formula	space group	system	theory	shear modulus (at small strain) [GPa]
cubic platinum dialuminide (PtAl2)	Fm-3m, No. 225	C1 fluorite lattice, fully relaxed shear along [-1-12] on the (111) plane	DFT (r2SCAN)	40
cubic magnesium aluminum oxide (MgAl2O4)	Fd-3m, No. 227	spinel, (111)[-1-12] shear, all other stress components relaxed	DFT (r2SCAN)	78